Simulation summary

Compound  Space group  Case  Method  Electron work function [eV]
Sr-Cu compound SrCu  R-3m, #166  (11-20) slab, thickness t = 8.5 Å  DFT-PBEsol  2.89
zirconium carbide (Zr6C5)  C2/m, #12  (110) slab, thickness t = 9.5 Å  DFT-PBEsol  2.62